| Compound | Symmetry | System | Functional | Remark | Result |
|---|---|---|---|---|---|
| CCHCHC* → CHCHC* + C* on Ir(211) | - | - | rev-vdW-DF2 | this method missed its lab check; a much lower path may exist | E$_a$ from the adsorbed reactant 1.17 eV |
| amorphous In-Ga-Zn-O (In:Ga:Zn = 1:3:2) | - | Zn atom (bonded to 4 O; 3.35 Å from the defect) at an O vacancy (charge +2; the missing O was bonded to 1 In and 2 Ga; nearest metals Ga at 2.2 Å, In at 2.6 Å, Ga at 3.0 Å, Zn at 3.4 Å and In at 3.5 Å) | HSE06 on r2SCAN geometries | such values missed their lab check; a learned potential made the glass; includes a lasting rearrangement of the glass | nuclear quadrupole coupling constant C_Q of ⁶⁷Zn 19.5 MHz |
| wurtzite GaN with Ca on 33.3% of the cation sites and Nb on 16.7% of the cation sites | - | stress-free, one quasi-random Ga24Ca16Nb8N48 cell | r2SCAN+rVV10 | - | average Born effective charge of Ga perpendicular to the c axis 2.81 e; mean c-axis Born effective charge of Ga 2.77 e; average Born effective charge of Nb perpendicular to the c axis 4.17 e; mean c-axis Born effective charge of Nb 4.04 e; average Born effective charge of Ca perpendicular to the c axis 2.17 e; mean c-axis Born effective charge of Ca 2.33 e |
| bare (101) surface of anatase TiO$_2$ | - | ordered monolayer of the phosphonic acid C10H6F17O3P (R-PO(OH)2 → RPO3H* + H*, R = 1H,1H,2H,2H-perfluorodecyl, H* on a surface anion), 2.07 molecules per nm², 2 per cell | r2SCAN+rVV10 on rev-vdW-DF2 geometries | this kind of calculation missed its lab check; such changes were mostly too negative | change in work function after coating, taken as the vacuum-level step with band bending neglected 0.06 eV |
| gaseous As(OtBu)3 | - | - | PBE0-D3(BJ) | - | shortest As-O bond in the coordination sphere of the central atom 1.753 Å; longest As–O distance from central atom to ligand 1.798 Å; intrinsic atomic orbital charge on the central As 1.21 e; q(As) of the central atom from Bader analysis 1.80 e |
| HfO2 | Pca21 | Mg on Hf's site next to N on O's site, in its lowest form at each charge | DD-r2SCAN | the supercell may bias an open shell's anisotropy; not checked against measurements | P$_{min}$ (q = +2, E$_F$ at VBM), lowest principal value of the elastic dipole tensor P$_{ij}$ (P > 0 for expansion) -3.1 eV; intermediate principal value of the elastic dipole tensor (positive = expansive) for charge state +2, Fermi level at the VBM 4.3 eV; P$_{max}$(q = +2, E$_F$ = E$_{VBM}$), largest eigenvalue of the elastic dipole tensor (positive = expansion) 12.3 eV |
| regular C-C bond with added F near the interface of SiO2 on the polar faces of 4H-SiC (model 4) | - | 1.1 Å into the 4H-SiC from interface 1, the Si face, (0001), of 4H-SiC against SiO2 | hybrid DFT (HSE06) | one site in one model; the passivant doesn't stay bonded at the defect | net spin polarization N↑ − N↓ in charge state -1 0.00 μ_B; F–Si bond length, the shortest bond of the F atom, in charge state -1 1.637 Å; IAO partial charge on F (charge state -1) -0.57 e |
| isolated system of one neutral oxygen atom and one neutral arsenic atom | - | lowest electronic state found | scalar-relativistic r2SCAN | - | E(next) − E(lowest) for the electron configurations found at R = 0.15 Å 0.58 eV; E(next) − E(lowest) for the electron configurations found at R = 0.2 Å 0.16 eV; E(next) − E(lowest) for the electron configurations found at R = 0.25 Å 0.02 eV; E(next) − E(lowest) for the electron configurations found at R = 0.3 Å 0.40 eV; E(next) − E(lowest) for the electron configurations found at R = 0.35 Å 0.52 eV; E(next) − E(lowest) for the electron configurations found at R = 0.4 Å 0.75 eV |